Calculations on Li<sub>6</sub>AsPO<sub>8</sub> (#6) with PBE+D3(BJ) (remark: doubtful: it includes the strain energy of another functional's geometry) yield an excess enthalpy over a mechanical mixture of Pmn21 Li<sub>3</sub>PO<sub>4</sub> and Pmn21 Li<sub>3</sub>AsO<sub>4</sub> of 2.131 meV per atom.